KLaS₂ (potassium lanthanum sulfide) in R3̄m, no. 166 by G0W0 from r2SCAN → lowest direct r2SCAN+G0W0 bandgap 4.43 eV, energy of the minimum direct gap above E_g in r²SCAN-based G₀W₀ 0.33 eV
hexagonal lithium strontium orthophosphate in P6₃, no. 173 by G0W0 from r2SCAN → lowest direct r2SCAN+G0W0 bandgap 7.78 eV, energy of the minimum direct gap above E_g in r²SCAN-based G₀W₀ 0.26 eV
SiBPO₆ in P2₁2₁2₁, no. 19, start: r²SCAN by G0W0 from r2SCAN → lowest direct r2SCAN+G0W0 bandgap 10.54 eV, energy of the minimum direct gap above E_g in r²SCAN-based G₀W₀ 0.00 eV
Ba₃In₂O₅Cl₂ in I4/mmm, no. 139, start: r²SCAN by G0W0 from r2SCAN → lowest direct r2SCAN+G0W0 bandgap 4.22 eV, energy of the minimum direct gap above E_g in r²SCAN-based G₀W₀ 0.87 eV
LiPF₆ (lithium hexafluorophosphate) in R3̄, no. 148, start: r²SCAN by G0W0 from r2SCAN → lowest direct r2SCAN+G0W0 bandgap 14.25 eV, energy of the minimum direct gap above E_g in r²SCAN-based G₀W₀ 0.00 eV
RbLuMg₂Se₄ in R3̄m, no. 166 by G0W0 from r2SCAN → lowest direct r2SCAN+G0W0 bandgap 4.02 eV, energy of the minimum direct gap above E_g in r²SCAN-based G₀W₀ 0.03 eV
BaSrOI₂ in Ima2, no. 46, start: r²SCAN by G0W0 from r2SCAN → lowest direct r2SCAN+G0W0 bandgap 5.19 eV, energy of the minimum direct gap above E_g in r²SCAN-based G₀W₀ 0.25 eV
WSe₂ (tungsten(IV) selenide) in P6̄m2, no. 187, start: r²SCAN by G0W0 from r2SCAN → lowest direct r2SCAN+G0W0 bandgap 2.01 eV, energy of the minimum direct gap above E_g in r²SCAN-based G₀W₀ 0.15 eV; vs experimental value: WSe2 (2H, P63/mmc): smallest direct gap = 1.78 eV (single crystal, 117 K, A exciton series limit, n = 2 to 5, thickness above 200 nm, exciton absorption series)